First-principles data

Cmcm InBr(010) covered by Fm-3m Al(100) was studied in r2SCAN+rVV10 (remark: this method failed a lab check: work of separation), where its work of separation equals 0.442 J/m2.